Within r2SCAN meta-GGA, a Zn atom (neighbours O at 1.91, 2.01 and 2.05 Å; H at 1.64 Å; nearest metal Ga at 3.00 Å; 1.64 Å from the defect) at an O vacancy with one H 2.1 Å away (charge -1; as H on metal; the missing O was bonded to 1 In, 1 Ga and 1 Zn; the metals nearest to the vacant site are Zn at 1.5 Å, Ga at 1.6 Å, In at 2.4 Å, Ga at 3.1 Å and Zn at 3.3 Å) in amorphous 1:3:2 indium-gallium-zinc oxide (remark: not checked against measurements; a learned potential made the glass; the structure isn't a minimum in HSE06; metals trap two of the electrons, and in HSE06 such forms are almost never as stable as charge +1; without the cell's charged background, about 0.2 eV higher per unit of positive charge; with the core hole its sign may differ) is found to have an initial-state Zn 1s core-level shift (CLS) from the mean Zn binding energy in the defect-free film of 0.09 eV and an initial-state ΔBE(Zn 1s) vs. the same atom without the defect of 0.20 eV.
A Zn atom (neighbours O at 1.92 and 1.94 Å; H at 1.53 Å; nearest metal Zn at 2.87 Å; 1.53 Å from the defect) at an O vacancy with one H 3.0 Å away (charge -1; as H on metal; the missing O was bonded to 2 In and 1 Zn; the metals nearest to the vacant site are In at 1.4 Å, In at 2.4 Å, Zn at 2.6 Å, Ga at 3.1 Å and In at 3.7 Å) in InGaZnO$_{4}$ (amorphous, low density, 4.75 g/cm³) was studied in r2SCAN meta-GGA (remark: not checked against measurements; a learned potential made the glass; metals trap two of the electrons, and in HSE06 such forms are almost never as stable as charge +1; without the cell's charged background, about 0.2 eV higher per unit of positive charge; with the core hole its sign may differ), where its initial-state Zn 1s core-level shift (CLS) from the mean Zn binding energy in the defect-free film equals -0.18 eV and its initial-state ΔBE(Zn 1s) vs. the same atom without the defect equals -0.25 eV.
A Zn atom (bonded to 4 O; 3.68 Å from the defect) at an O vacancy with one H 2.9 Å away (charge -1; as H on metal; the missing O was bonded to 1 In and 3 Zn; the metals nearest to the vacant site are Zn at 1.5 Å, Zn at 1.6 Å, Zn at 1.9 Å, In at 2.7 Å and In at 2.9 Å) in a-In-Zn-O (cation ratio In:Zn = 1:2) was studied in r2SCAN meta-GGA (remark: not checked against measurements; a learned potential made the glass; metals trap two of the electrons, and in HSE06 such forms are almost never as stable as charge +1; without the cell's charged background, about 0.2 eV higher per unit of positive charge; with the core hole its sign may differ), where its initial-state Zn 1s core-level shift (CLS) from the mean Zn binding energy in the defect-free film equals -0.06 eV and its initial-state ΔBE(Zn 1s) vs. the same atom without the defect equals -0.15 eV.
A Zn atom (bonded to 5 O; 3.06 Å from the defect) at interstitial H (charge -1; as H on metal; nearest metals Ga at 1.6 Å, Ga at 1.9 Å, Zn at 3.1 Å, In at 3.1 Å and Ga at 3.4 Å) in amorphous 2:1:2 indium-gallium-zinc oxide was studied in r2SCAN meta-GGA (remark: not checked against measurements; a learned potential made the glass; usually not the lowest form at this charge; includes a lasting rearrangement of the glass; without the cell's charged background, about 0.2 eV higher per unit of positive charge; with the core hole its sign may differ), where its initial-state Zn 1s core-level shift (CLS) from the mean Zn binding energy in the defect-free film equals -0.18 eV and its initial-state ΔBE(Zn 1s) vs. the same atom without the defect equals 0.01 eV.
A Zn atom (bonded to 4 O; 2.47 Å from the defect) at interstitial H (charge -1; as a hydroxyl; nearest metals Zn at 2.4 Å, Zn at 2.5 Å, Zn at 2.8 Å, Zn at 2.8 Å and Zn at 2.8 Å) in a-In-Zn-O (cation ratio In:Zn = 1:1) was studied in r2SCAN meta-GGA (remark: not checked against measurements; a learned potential made the glass; it may ionize in a larger cell; metals trap two of the electrons, and in HSE06 such forms are almost never as stable as charge +1; without the cell's charged background, about 0.2 eV higher per unit of positive charge; with the core hole its sign may differ), where its initial-state Zn 1s core-level shift (CLS) from the mean Zn binding energy in the defect-free film equals 0.50 eV and its initial-state ΔBE(Zn 1s) vs. the same atom without the defect equals 0.42 eV.
A Zn atom (bonded to 4 O; 3.74 Å from the defect) at an O vacancy (charge 0; the missing O was bonded to 2 Ga and 2 Zn; nearest metals Zn at 1.6 Å, Zn at 1.6 Å, Ga at 1.9 Å, Ga at 2.5 Å and Ga at 3.5 Å) in a-Ga-Zn-O (cation ratio Ga:Zn = 2:1) was studied in r2SCAN meta-GGA (remark: not checked against measurements; a learned potential made the glass; with the core hole its sign may differ), where its initial-state Zn 1s core-level shift (CLS) from the mean Zn binding energy in the defect-free film equals 0.40 eV and its initial-state ΔBE(Zn 1s) vs. the same atom without the defect equals -0.22 eV.
A Zn atom (bonded to 4 O; 2.98 Å from the defect) at interstitial H (charge +1; as a hydroxyl; nearest metals Zn at 2.4 Å, Zn at 2.5 Å, In at 2.6 Å, Zn at 2.6 Å and Zn at 3.0 Å) in amorphous In-Zn oxide (In:Zn = 2:1) was studied in r2SCAN meta-GGA (remark: not checked against measurements; a learned potential made the glass; without the cell's charged background, about 0.2 eV higher per unit of positive charge; with the core hole its sign may differ), where its initial-state Zn 1s core-level shift (CLS) from the mean Zn binding energy in the defect-free film equals 0.46 eV and its initial-state ΔBE(Zn 1s) vs. the same atom without the defect equals 0.16 eV.
Within r2SCAN meta-GGA, a Zn atom (bonded to 4 O; 2.79 Å from the defect) at an O vacancy with one H 3.5 Å away (charge -1; as H on metal; the missing O was bonded to 1 In and 3 Zn; the metals nearest to the vacant site are Zn at 1.5 Å, Zn at 2.0 Å, Zn at 2.1 Å, In at 2.1 Å and In at 3.5 Å) in a-In-Zn-O (cation ratio In:Zn = 1:3) (remark: not checked against measurements; a learned potential made the glass; it may ionize in a larger cell; metals trap two of the electrons, and in HSE06 such forms are almost never as stable as charge +1; without the cell's charged background, about 0.2 eV higher per unit of positive charge; with the core hole its sign may differ) is found to have an initial-state Zn 1s core-level shift (CLS) from the mean Zn binding energy in the defect-free film of 0.37 eV and an initial-state ΔBE(Zn 1s) vs. the same atom without the defect of 0.13 eV.
A Zn atom (bonded to 5 O; 3.98 Å from the defect) at an O vacancy holding two H (charge 0; as one H on metal and a hydroxyl; the missing O was bonded to 2 In and 1 Ga; nearest metals Ga at 1.9 Å, In at 2.3 Å, In at 2.5 Å, Zn at 3.2 Å and Zn at 3.8 Å) in amorphous 5:1:6 indium-gallium-zinc oxide was studied in r2SCAN meta-GGA (remark: not checked against measurements; a learned potential made the glass; it may ionize in a larger cell; with the core hole its sign may differ), where its initial-state Zn 1s core-level shift (CLS) from the mean Zn binding energy in the defect-free film equals 0.12 eV and its initial-state ΔBE(Zn 1s) vs. the same atom without the defect equals 0.07 eV.
Within r2SCAN meta-GGA, a Zn atom (bonded to 3 O and 1 H; to 4 O without the defect; 1.73 Å from the defect) at an O vacancy holding one H (charge -1; as H on metal; the missing O was bonded to 2 In and 2 Zn; nearest metals Zn at 1.7 Å, Zn at 2.0 Å, In at 2.1 Å, In at 2.1 Å and In at 3.1 Å) in amorphous 1:1:2 indium-gallium-zinc oxide (remark: not checked against measurements; a learned potential made the glass; it may ionize in a larger cell; metals trap two of the electrons, and in HSE06 such forms are almost never as stable as charge +1; without the cell's charged background, about 0.2 eV higher per unit of positive charge; with the core hole its sign may differ) is found to have an initial-state Zn 1s core-level shift (CLS) from the mean Zn binding energy in the defect-free film of 0.39 eV and an initial-state ΔBE(Zn 1s) vs. the same atom without the defect of 0.57 eV.
Within r2SCAN meta-GGA, a Zn atom (bonded to 4 O; 2.43 Å from the defect) at interstitial H (charge -1; as a hydroxyl; nearest metals Zn at 2.4 Å, Zn at 2.4 Å, Zn at 2.6 Å, Zn at 2.7 Å and Zn at 3.2 Å) in amorphous Ga-Zn oxide (Ga:Zn = 1:1) (remark: not checked against measurements; a learned potential made the glass; metals trap two of the electrons; includes a lasting rearrangement of the glass; without the cell's charged background, about 0.2 eV higher per unit of positive charge; with the core hole its sign may differ) is found to have an initial-state Zn 1s core-level shift (CLS) from the mean Zn binding energy in the defect-free film of 0.19 eV and an initial-state ΔBE(Zn 1s) vs. the same atom without the defect of 0.09 eV.
A Zn atom (bonded to 5 O; 3.07 Å from the defect) at interstitial H (charge +1; as a hydroxyl; nearest metals In at 2.7 Å, In at 2.7 Å, In at 2.9 Å, Zn at 3.1 Å and In at 3.1 Å) in amorphous 10:1:1 indium-gallium-zinc oxide was studied in r2SCAN meta-GGA (remark: not checked against measurements; a learned potential made the glass; without the cell's charged background, about 0.2 eV higher per unit of positive charge; with the core hole its sign may differ), where its initial-state Zn 1s core-level shift (CLS) from the mean Zn binding energy in the defect-free film equals -0.21 eV and its initial-state ΔBE(Zn 1s) vs. the same atom without the defect equals 0.05 eV.
A Zn atom (bonded to 4 O; to 5 O without the defect; 2.96 Å from the defect) at interstitial H (charge -1; as H on metal; nearest metals Zn at 1.7 Å, Ga at 1.7 Å, Zn at 2.7 Å, Zn at 3.0 Å and Zn at 3.1 Å) in a-Ga-Zn-O (cation ratio Ga:Zn = 1:2) was studied in r2SCAN meta-GGA (remark: not checked against measurements; a learned potential made the glass; usually not the lowest form at this charge; without the cell's charged background, about 0.2 eV higher per unit of positive charge; with the core hole its sign may differ), where its initial-state Zn 1s core-level shift (CLS) from the mean Zn binding energy in the defect-free film equals 0.00 eV and its initial-state ΔBE(Zn 1s) vs. the same atom without the defect equals 0.11 eV.
A Zn atom (bonded to 4 O; 3.35 Å from the defect) at an O vacancy (charge 0; the missing O was bonded to 3 In and 1 Zn; nearest metals In at 2.0 Å, In at 2.2 Å, In at 2.5 Å, Zn at 3.3 Å and In at 3.5 Å) in a-In-Zn-O (cation ratio In:Zn = 5:1) was studied in r2SCAN meta-GGA (remark: not checked against measurements; a learned potential made the glass; it may ionize in a larger cell; with the core hole its sign may differ), where its initial-state Zn 1s core-level shift (CLS) from the mean Zn binding energy in the defect-free film equals 0.24 eV and its initial-state ΔBE(Zn 1s) vs. the same atom without the defect equals 0.19 eV.
A Zn atom (bonded to 4 O; 3.53 Å from the defect) at an O vacancy (charge +2; the missing O was bonded to 1 In and 2 Ga; nearest metals In at 2.3 Å, Ga at 2.3 Å, Ga at 2.4 Å, In at 2.9 Å and In at 3.4 Å) in amorphous In-Ga-Zn oxide (In:Ga:Zn = 3:2:1) was studied in r2SCAN meta-GGA (remark: not checked against measurements; a learned potential made the glass; includes a lasting rearrangement of the glass; without the cell's charged background, about 0.2 eV higher per unit of positive charge; with the core hole its sign may differ), where its initial-state Zn 1s core-level shift (CLS) from the mean Zn binding energy in the defect-free film equals -0.03 eV and its initial-state ΔBE(Zn 1s) vs. the same atom without the defect equals 0.07 eV.
A Zn atom (bonded to 4 O; 2.35 Å from the defect) at interstitial H (charge +1; as a hydroxyl; nearest metals Zn at 2.4 Å, Zn at 2.4 Å, Zn at 2.5 Å, In at 2.7 Å and Zn at 2.7 Å) in a-In-Zn-O (cation ratio In:Zn = 1:5) was studied in r2SCAN meta-GGA (remark: not checked against measurements; a learned potential made the glass; without the cell's charged background, about 0.2 eV higher per unit of positive charge; with the core hole its sign may differ), where its initial-state Zn 1s core-level shift (CLS) from the mean Zn binding energy in the defect-free film equals 0.08 eV and its initial-state ΔBE(Zn 1s) vs. the same atom without the defect equals 0.21 eV.
Within r2SCAN meta-GGA, a Zn atom (bonded to 4 O; 2.95 Å from the defect) at interstitial H (charge -1; as a hydroxyl; nearest metals In at 2.3 Å, Zn at 2.5 Å, In at 2.5 Å, In at 2.7 Å and Zn at 3.0 Å) in amorphous 5:1:3 indium-gallium-zinc oxide (remark: not checked against measurements; a learned potential made the glass; metals trap two of the electrons, and in HSE06 such forms are almost never as stable as charge +1; includes a lasting rearrangement of the glass; without the cell's charged background, about 0.2 eV higher per unit of positive charge; with the core hole its sign may differ) is found to have an initial-state Zn 1s core-level shift (CLS) from the mean Zn binding energy in the defect-free film of -0.09 eV and an initial-state ΔBE(Zn 1s) vs. the same atom without the defect of 0.01 eV.
A Zn atom (bonded to 5 O; 3.65 Å from the defect) at interstitial H (charge +1; as a hydroxyl; nearest metals Ga at 2.4 Å, Ga at 2.5 Å, Ga at 2.9 Å, Ga at 3.0 Å and Ga at 3.0 Å) in a-Ga-Zn-O (cation ratio Ga:Zn = 5:1) was studied in r2SCAN meta-GGA (remark: not checked against measurements; a learned potential made the glass; without the cell's charged background, about 0.2 eV higher per unit of positive charge; with the core hole its sign may differ), where its initial-state Zn 1s core-level shift (CLS) from the mean Zn binding energy in the defect-free film equals -0.10 eV and its initial-state ΔBE(Zn 1s) vs. the same atom without the defect equals 0.16 eV.
A Zn atom (bonded to 4 O; 2.78 Å from the defect) at interstitial H (charge -1; as H on metal; nearest metals Zn at 1.8 Å, Zn at 1.8 Å, Zn at 2.6 Å, Zn at 2.8 Å and Zn at 2.8 Å) in a-Ga-Zn-O (cation ratio Ga:Zn = 1:5) was studied in r2SCAN meta-GGA (remark: not checked against measurements; a learned potential made the glass; usually not the lowest form at this charge; without the cell's charged background, about 0.2 eV higher per unit of positive charge; with the core hole its sign may differ), where its initial-state Zn 1s core-level shift (CLS) from the mean Zn binding energy in the defect-free film equals -0.56 eV and its initial-state ΔBE(Zn 1s) vs. the same atom without the defect equals -0.10 eV.
A Zn atom (neighbours O at 1.87, 1.89 and 1.94 Å; nearest metal Ga at 2.65 Å; 2.23 Å from the defect) at an O vacancy (charge +2; the missing O was bonded to 1 In and 2 Zn; nearest metals Zn at 1.9 Å, Zn at 2.2 Å, Zn at 2.6 Å, In at 3.0 Å and In at 3.4 Å) in amorphous 1:1:4 indium-gallium-zinc oxide was studied in r2SCAN meta-GGA (remark: not checked against measurements; a learned potential made the glass; without the cell's charged background, about 0.2 eV higher per unit of positive charge; with the core hole its sign may differ), where its initial-state Zn 1s core-level shift (CLS) from the mean Zn binding energy in the defect-free film equals 1.02 eV and its initial-state ΔBE(Zn 1s) vs. the same atom without the defect equals 0.86 eV.
A Zn atom (bonded to 4 O; 2.94 Å from the defect) at an O vacancy holding two H (charge 0; as two H on metals; the missing O was bonded to 1 In, 1 Ga and 1 Zn; nearest metals Zn at 2.1 Å, Ga at 2.2 Å, In at 2.6 Å, Ga at 2.8 Å and Zn at 3.1 Å) in amorphous 1:4:1 indium-gallium-zinc oxide was studied in r2SCAN meta-GGA (remark: not checked against measurements; a learned potential made the glass; with the core hole its sign may differ), where its initial-state Zn 1s core-level shift (CLS) from the mean Zn binding energy in the defect-free film equals 0.19 eV and its initial-state ΔBE(Zn 1s) vs. the same atom without the defect equals 0.17 eV.
A Zn atom (bonded to 5 O; 3.32 Å from the defect) at an O vacancy holding one H (charge -1; as H on metal; the missing O was bonded to 1 In, 1 Ga and 2 Zn; nearest metals Zn at 1.9 Å, Zn at 2.0 Å, Ga at 2.0 Å, In at 2.2 Å and Zn at 2.8 Å) in amorphous 1:3:6 indium-gallium-zinc oxide was studied in r2SCAN meta-GGA (remark: not checked against measurements; a learned potential made the glass; it may ionize in a larger cell; metals trap two of the electrons, and in HSE06 such forms are almost never as stable as charge +1; without the cell's charged background, about 0.2 eV higher per unit of positive charge; with the core hole its sign may differ), where its initial-state Zn 1s core-level shift (CLS) from the mean Zn binding energy in the defect-free film equals 0.11 eV and its initial-state ΔBE(Zn 1s) vs. the same atom without the defect equals -0.07 eV.
Within r2SCAN meta-GGA, a Zn atom (bonded to 3 O and 1 H; to 5 O without the defect; 1.82 Å from the defect) at an O vacancy with one H 2.2 Å away (charge -1; as H on metal; the missing O was bonded to 1 In, 1 Ga and 2 Zn; the metals nearest to the vacant site are Zn at 1.4 Å, Ga at 1.5 Å, Zn at 2.0 Å, In at 2.4 Å and Zn at 3.4 Å) in amorphous In-Ga-Zn oxide (In:Ga:Zn = 4:2:3) (remark: not checked against measurements; a learned potential made the glass; it may ionize in a larger cell; metals trap two of the electrons, and in HSE06 such forms are almost never as stable as charge +1; without the cell's charged background, about 0.2 eV higher per unit of positive charge; with the core hole its sign may differ) is found to have an initial-state Zn 1s core-level shift (CLS) from the mean Zn binding energy in the defect-free film of 0.27 eV and an initial-state ΔBE(Zn 1s) vs. the same atom without the defect of 0.41 eV.